Calculations on hexagonal Ti(0001)/cubic PrB6(111) with r2SCAN+rVV10 yield a work of separation per unit area of 4.17 J/m^2, a shortest nearest-neighbor distance across the interface of 2.39 Å and a contact potential V_c of 0.633 eV.
Calculations on P63/mmc Ti(10-11) on Pm-3m TiIr3(111) with r2SCAN+rVV10 yield a work of separation per unit area of 5.64 J/m^2, a shortest nearest-neighbor distance across the interface of 2.41 Å and a contact potential V_c of -0.916 eV.
Calculations on orthorhombic Y4C5(100)/tetragonal MoSi2(101), lattice match 3 with r2SCAN+rVV10 yield a work of separation per unit area of 2.12 J/m^2, a shortest nearest-neighbor distance across the interface of 1.97 Å and a contact potential V_c of -1.63 eV.
With r2SCAN+rVV10, we obtain for orthorhombic TiSi(001)/monoclinic Cu2SnS3(010) (remark: this method failed a lab check: work of separation) a work of separation per unit area of 1.79 J/m^2.
Calculations on Fd-3m LuIr2(110) on Fm-3m Au(100), fit 4 with r2SCAN+rVV10 yield a work of separation per unit area of 3.26 J/m^2, a shortest nearest-neighbor distance across the interface of 2.60 Å and a contact potential V_c of -0.749 eV.
Calculations on orthorhombic Zr3AlN(001)/orthorhombic BaPdS2(010) with r2SCAN+rVV10 (remark: this method failed a lab check: work of separation) yield a work of separation per unit area of 2.50 J/m^2.
Calculations on fcc Pt(111)/1T-PdTe2(0001) with r2SCAN+rVV10 yield a work of separation per unit area of 2.14 J/m^2, a shortest nearest-neighbor distance across the interface of 2.53 Å and a contact potential V_c of 0.913 eV.
Calculations on tetragonal LaOCl(001)/cubic Ge(110), lattice match 2 with r2SCAN+rVV10 yield a work of separation per unit area of 0.190 J/m^2, a shortest nearest-neighbor distance across the interface of 3.09 Å and an interface dipole barrier of 0.0352 eV.
Calculations on tetragonal BaSrTi2O6(110) [perovskite (100)]/tetragonal Pb2ZrTiO6(110) [perovskite (100)] with r2SCAN+rVV10 yield a work of separation per unit area of 2.66 J/m^2, a shortest nearest-neighbor distance across the interface of 1.96 Å and an interface dipole barrier of -2.09 eV.
Calculations on L12 VIr3(100)/orthorhombic Sr2Ta2O7(010) with r2SCAN+rVV10 (remark: this method failed a lab check: work of separation) yield a work of separation per unit area of 1.59 J/m^2.
With r2SCAN+rVV10, we obtain for Aea2 Si2CN4(100) on Fm-3m CaO(100) a work of separation per unit area of 1.61 J/m^2, a shortest nearest-neighbor distance across the interface of 1.70 Å and an interface dipole barrier of 3.59 eV.
With r2SCAN+rVV10, we obtain for pyrochlore Ca2Nb2O7(110)/zinc-blende AlSb(110) a work of separation per unit area of 0.556 J/m^2 and a shortest nearest-neighbor distance across the interface of 1.78 Å.
With r2SCAN+rVV10, we obtain for tetragonal Zr5Te4(100)/trigonal Sb2Te(0001), lattice match 2 a work of separation per unit area of 0.405 J/m^2, a shortest nearest-neighbor distance across the interface of 3.10 Å and a contact potential V_c of -0.922 eV.
With r2SCAN+rVV10, we obtain for monoclinic Ga2O3(100)/cubic GeTe(100) a work of separation per unit area of 0.457 J/m^2, a shortest nearest-neighbor distance across the interface of 3.16 Å and an interface dipole barrier of 0.650 eV.
With r2SCAN+rVV10, we obtain for bcc Na(100)/hexagonal Pd2Si(11-21), lattice match 2 a work of separation per unit area of 1.40 J/m^2, a shortest nearest-neighbor distance across the interface of 2.80 Å and a contact potential V_c of -2.42 eV.
Calculations on Cmcm ZrSi(010) on Pm-3m SrMg(100) with r2SCAN+rVV10 yield a work of separation per unit area of 1.81 J/m^2, a shortest nearest-neighbor distance across the interface of 2.56 Å and a contact potential V_c of 1.15 eV.